Task: estimate the PBEsol on HSE06 geometries result for interstitial H next to interstitial N in monoclinic HfO2 [P21/c] (charge -1, spin 1/2, about C1 symmetry, nucleus: O with 3 Hf at 2.03 to 2.06 Å, 4.36 Å from the atom with the most spin) (remark: this charge is never the stable one).
Answer: ¹⁷O isotropic hyperfine coupling constant -9.89 MHz, axial component of the ¹⁷O hyperfine tensor, (A∥ − A$_{iso}$)/2 -5.11 MHz, ¹⁷O nuclear quadrupole coupling e²Qq/h -0.88 MHz and Voronoi spin population of the atom 0.031 electrons

Q: What does ωB97M-V/SMD//B3LYP-D4 give for the fifth transition state in the aqueous cleavage of the Si-N bond of Si(NH2)F2-NHSiH3 (a cluster model of silicon nitride) by F⁻ (3 further explicit waters, etchant at 1 mol/L, associative path; at this point: H transfer)?
A: The Si(central)–N(leaving) Wiberg index is 0.50, the IAO partial charge of the central Si is 1.90 e and the q$_{IAO}$(leaving N) is -1.03 e.